- FePI (Pmn21), -2% uniaxial strain along [010]: revPBE computed smallest direct gap 0.592 eV
- W3MoO12 (Pmm2), -1.5% biaxial strain in the (001) plane: DFT-PBE computed smallest direct gap 0.342 eV